Computed values

Ba4Ca5Se3Te6 (C2) was studied in rev-vdW-DF2 (remark: doubtful), where its mean electron mass equals 0.33 m_e.

tetragonal Br4 Cl8 Cs3 Rb1 Te2 (P-4m2) was studied in DFT (r2SCAN), where its mean electron mass equals 0.57 m_e.

orthorhombic Cu2 S3 Se1 Si1 Zn1 (Ama2) was studied in DFT (r2SCAN), where its mean electron mass equals 0.21 m_e.

Within DFT-PBEsol, orthorhombic Cu2 Ga1 O4 Y1 (Imm2) is found to have a mean electron mass of 0.66 m_e.

monoclinic As1 Au1 Sn1 (C2) was studied in LAK (remark: doubtful: the gap is so narrow that the bands may be inverted), where its mean electron mass equals 0.20 m_e.

Within SG4, monoclinic Be1 Cs2 O2 (C2/m) is found to have a mean electron mass of 0.40 m_e.

Within DFT (r2SCAN), orthorhombic Bi1 O5 Rb1 Sr2 (Immm) is found to have a mean electron mass of 0.57 m_e.

triclinic copper(II) tantalate (P-1) was studied in r2SCAN+rVV10 (remark: not the ground state; doubtful), where its mean electron mass equals 2.30 m_e.